First-principles data

Formula, System, Method, Remark, Result
amorphous 2:3:1 indium-gallium-zinc oxide, "O atom (bonded to 4 Ga; 2.62 Å from the defect) at an O vacancy holding two H (charge +2; as one H on metal and a hydroxyl; the missing O was bonded to 1 In, 2 Ga and 1 Zn; nearest metals Ga at 1.8 Å, Ga at 2.3 Å, In at 2.4 Å, Zn at 2.8 Å and Ga at 3.4 Å)", HSE06 on r2SCAN geometries, "such values missed their lab check; a learned potential made the glass; the sign means little, as η is near 1", C_Q(¹⁷O) -3.63 MHz
amorphous 3:1:1 indium-gallium-zinc oxide, "O atom (bonded to 3 In and 1 Ga; 3.33 Å from the defect) at an O vacancy with one H 4.0 Å away (charge -1; as H on metal; the missing O was bonded to 2 In and 2 Zn; the metals nearest to the vacant site are Ga at 1.6 Å, In at 1.6 Å, Zn at 2.1 Å, Ga at 3.2 Å and Zn at 3.4 Å)", r2SCAN, "such values missed their lab check; a learned potential made the glass; it may ionize in a larger cell; metals trap two of the electrons, and in HSE06 such forms are almost never as stable as charge +1", C_Q(¹⁷O) -2.82 MHz; η_Q 0.67
am-Ga₂O₃, "O atom (bonded to 3 Ga; 1.96 Å from the defect) at an O vacancy holding one H (charge +1; as H on metal; the missing O was bonded to 3 Ga; nearest metals Ga at 1.7 Å, Ga at 2.1 Å, Ga at 2.3 Å, Ga at 3.3 Å and Ga at 3.3 Å)", HSE06 on r2SCAN geometries, such values missed their lab check; a learned potential made the glass, C_Q(¹⁷O) 5.18 MHz
amorphous oxide of In and Zn in the atomic ratio 1:2, "O atom (bonded to 2 In and 2 Zn; 2.88 Å from the defect) at an O vacancy (charge +2; the missing O was bonded to 1 In and 3 Zn; nearest metals Zn at 2.1 Å, Zn at 2.3 Å, In at 2.6 Å, Zn at 2.9 Å and Zn at 2.9 Å)", r2SCAN, "such values missed their lab check; a learned potential made the glass; the sign means little, as η is near 1", C_Q(¹⁷O) 1.93 MHz; η_Q 0.94
a-InGaZnO₄ (cooling rate 3 K/ps), "O atom (bonded to 2 Ga and 2 Zn; to 1 Ga and 2 Zn without the defect; 2.81 Å from the defect) at an O vacancy holding two H (charge +2; as one H on metal and a hydroxyl; the missing O was bonded to 2 In and 2 Zn; nearest metals In at 2.1 Å, In at 2.1 Å, Zn at 2.2 Å, Zn at 2.5 Å and Ga at 3.4 Å)", r2SCAN, such values missed their lab check; a learned potential made the glass, C_Q(¹⁷O) 1.75 MHz; η_Q 0.23
amorphous 1:1:2 indium-gallium-zinc oxide, "O atom (bonded to 1 In, 1 Ga and 2 Zn; 3.60 Å from the defect) at an O vacancy holding one H (charge -1; as H on metal; the missing O was bonded to 1 In and 3 Zn; nearest metals Zn at 1.7 Å, In at 1.8 Å, Zn at 2.2 Å, Zn at 2.5 Å and Zn at 3.5 Å)", HSE06 on r2SCAN geometries, "such values missed their lab check; a learned potential made the glass; it may ionize in a larger cell; metals trap two of the electrons, and in HSE06 such forms are almost never as stable as charge +1", C_Q(¹⁷O) -2.23 MHz
amorphous oxide of In and Ga in the atomic ratio 1:5, "O atom (bonded to 3 Ga at 1.85 to 2.10 Å) (the lower in coupling of 2 such), quenched sample no. 6, free of defects", r2SCAN with semicore states, such values missed their lab check; a learned potential made the glass, C_Q(¹⁷O) 4.30 MHz
amorphous 3:2:1 indium-gallium-zinc oxide, "O atom (bonded to 2 In, 1 Ga and 1 Zn; 3.57 Å from the defect) at an O vacancy holding one H (charge +1; as H on metal; the missing O was bonded to 1 In, 2 Ga and 1 Zn; nearest metals Ga at 1.9 Å, In at 2.4 Å, Zn at 2.5 Å, Ga at 2.6 Å and Ga at 3.5 Å)", HSE06 on r2SCAN geometries, "such values missed their lab check; a learned potential made the glass; the sign means little, as η is near 1", C_Q(¹⁷O) 2.34 MHz